Within r2SCAN+U, K3Ra2UO6 (C2/m) is found to have a volume per atom of 20 Å3/atom.